orthorhombic Ni$_{5}$In [Cmmm, No. 65]; r2SCAN-L; net magnetic moment μ: 0.30 μ_B/atom